Calculated properties

[r2SCAN+rVV10] orthorhombic RbLiPaSe3 (Cmcm): net magnetic moment μ = 0.0 Bohr magnetons per atom
[r2SCAN meta-GGA] Y2Ru3Ge (R-3m): net magnetic moment μ = 0.3 Bohr magnetons per atom
[r2SCAN meta-GGA] Fe13Ni3 (Amm2): net magnetic moment μ = 2.4 Bohr magnetons per atom
[r2SCAN meta-GGA] tetragonal ZrCrPt6 (P4/mmm): net magnetic moment μ = 0.0 Bohr magnetons per atom
[r2SCAN meta-GGA] tetragonal NiPdPtZn (I-4m2): net magnetic moment μ = 0.3 Bohr magnetons per atom
[r2SCAN meta-GGA] monoclinic KLiPdF5 (C2/c): net magnetic moment μ = 0.0 Bohr magnetons per atom
[r2SCAN meta-GGA] orthorhombic Co2Pd4As3 (Amm2): net magnetic moment μ = 0.0 Bohr magnetons per atom
[r2SCAN+rVV10] C15H13MnNO5 (P-1): net magnetic moment μ = 0.0 Bohr magnetons per atom